Compound  Case  Functional  Remark  Energy of the transition state relative to the neutral passivated site alone and a free H atom [eV]
near-interfacial As DB backed by one Al and two Ga in the Al2O3/GaAs(001) heterostructure (As-terminated substrate)  1.0 Å into the GaAs from interface 2, the lower As-terminated (001) face of GaAs against Al2O3, total charge 0, reaction: among the atoms of As• + HF, a step that breaks As-H and Al-F and forms As-H and Al-F  r²SCAN+rVV10  one path at one site in one model; a more direct path may be much lower; an end point may not be fully relaxed; more than one step, with one saddle converged; not checked against measurements  -1.17